Simulation summary

r2SCAN+rVV10 on r2SCAN geometries gives decohesion at a (10$\bar{1}$0) layer of interstitial oxygen atoms in GaN [P6$_{3}$mc, hexagonal] (wurtzite, 1.51 O atoms/nm² (1 per 4 primitive surface cells), charge-neutral supercell, cleaved across an interlayer spacing of 1.84 Å, both faces terminated by Ga and N) (remark: not checked against measurements) a change in the relaxed work of separation per O atom (its segregation energy from the crystal to the new surface, negative if it embrittles) of -2.12 eV, a relative change in the relaxed work of separation (from the pure crystal's) of -12.4 % and a relaxed work of separation (both faces together) of 3.61 J/m².